* Al$_{4}$B$_{3}$As$_{7}$ in Imm2, orthorhombic: PET-OMat-S (machine-learned potential) formation energy from the elements -0.1 eV/atom
* SnPt$_{2}$MoSe$_{8}$ in P2/m, monoclinic: r2SCAN (remark: doubtful: it includes the strain energy of another functional's geometry) formation energy from the elements -0.4 eV/atom
* Co$_{3}$Ag$_{3}$Cu in Cm, monoclinic: MACE-MPA-0 (machine-learned potential) formation energy from the elements 0.3 eV/atom
* VMoBr$_{6}$ in R$\bar{3}$, rhombohedral: LDA (remark: doubtful: it includes the strain energy of another functional's geometry) formation energy from the elements -1.0 eV/atom
* Mg$_{2}$ZrCu in P4/mmm, tetragonal: SevenNet-l3i5 (machine-learned potential) formation energy from the elements 0.0 eV/atom
* NaLaZr$_{2}$O$_{6}$ in C2/c, monoclinic: N12 (remark: doubtful: it includes the strain energy of another functional's geometry) formation energy from the elements -3.1 eV/atom
* Hf$_{3}$NbC$_{2}$Si$_{2}$ in P$\bar{6}$m2, hexagonal: PET-MAD-S 1.6 (machine-learned potential) formation energy from the elements -0.8 eV/atom
* Ge$_{4}$Sb$_{2}$Te$_{7}$ (GST-427) in R$\bar{3}$m, rhombohedral: r²SCAN+rVV10 formation energy from the elements -0.1 eV/atom; vs expt.: formation enthalpy = -134.9 kJ/mol (layered tetradymite-like, 298 K, silver-saturated, extrapolated from 455-505 K, EMF of galvanic cells)
* HgZn7S6Se2 in P3m1: r2SCAN formation energy from the elements -0.8 eV/atom
* ScNiPd3In in R3m: PBEsol formation energy from the elements -0.5 eV/atom
* SnMgSe$_{2}$ in Pmc2$_{1}$, orthorhombic: PET-OMAD-S (machine-learned potential) formation energy from the elements -0.7 eV/atom
* LaLuCu2O4 in P-3m1: SevenNet-l3i5 (machine-learned potential) formation energy from the elements -2.3 eV/atom